First-principles data

Formula; Space group; Case; Theory; Remark; Surface energy γ [J/m^2]
triclinic TiSn15H64(101) slab; P1, triclinic; -; r2SCAN+rVV10; -; 0.08
beta′-MoO3(001) slab; -; -; r²SCAN; may be polar; 1.81
CuScSnS3; Cmc21; (001) surface; r²SCAN; -; 0.42
B82-Zr2Al(10-10) slab; -; -; r²SCAN; -; 1.95
orthorhombic CS2(203) slab; Cmce, orthorhombic; -; r2SCAN+rVV10; -; 0.11
NbIrZn; P-62m; (10-11) surface; r²SCAN; -; 2.12
MgRu2Sb; Fm-3m; (210) surface; GGA-PBEsol; -; 2.02
CaHfN2; R-3m; (10-14) surface; r²SCAN; -; 1.12